rutile SnO2 (space group P42/mnm, tetragonal), fluorine interstitial (F(i)) by DD-RSH-CAM => distance between F and its nearest neighbor O in the -1 charge state 2.29 Å